First-principles data

At the the filling of voids (a learned potential's choice of filling) level, Fe4 K1 O7 in P312 (element: K) shows a potassium atoms accommodated per host formula unit of 1.